Calculated properties

r2SCAN meta-GGA gives Si₃Se₄ [Pbam] (+0.8% [010] uniaxial strain) (remark: without LO-TO splitting) a top zone-centre optical mode of 387 cm^-1. vdW-DF-C09 gives Ca₃SeSi₃ [Cmmm] a cell volume per atom of 30.5 A^3/atom. SevenNet-l3i5 (machine-learned potential) gives Cr₂InB₂ [Cmmm] a lowest q = 0 optical phonon frequency ν_opt (minus sign if imaginary) of 83.04 cm^-1. HSE06 hybrid DFT gives HfZrCo2Zn [Imm2] a computed band gap of 0.00 eV.